## orthorhombic ordered Hg0.5Zn0.5S (No. 31)
PET-OMAD-S (machine-learned potential) results
formation energy: -0.50 eV per atom